Formula; Space group; Case; Functional; Result
GeZrO4; Cmmm; -; r²SCAN; computed band-gap energy 1.95 eV
CoZnOTe; R3m; -0.5% biaxial strain parallel to (0001); SevenNet-l3i5 (machine-learned potential); "strain energy E_s 0.331 meV per atom; direction-averaged in-plane stress σ_ip (positive for tension) -0.655 GPa"